Simulation summary

crystal & system & functional & HOMO energy [eV] & LUMO energy (may be a diffuse state) [eV] & continuum solvation energy [kJ/mol] & dipole moment (about the center of mass) [D] \\
\hline
aqueous [Hf(C$_2$H$_2$O$_3$)(H$_2$O)$_6$]²⁺ ion & dodecahedral, singlet, ligand bound by 1 alcohol O and 1 carboxyl O; ligand, in any protonation state: glycolate & ωB97M-V/SMD//B3LYP-D4 with no outer waters & -10.073 & 0.356 & -1056.2 & 23.70 \\
[As(C$_4$H$_3$O$_6$)(OH)]⁻ dissolved in water & trigonal pyramidal, singlet, ligand bound by 1 alcohol O and 1 carboxyl O, protonated at alcohol O; ligand, in any protonation state: L-tartrate & ωB97M-V/SMD//B3LYP-D4 with no outer waters & -9.778 & 1.018 & -291.2 & 13.46 \\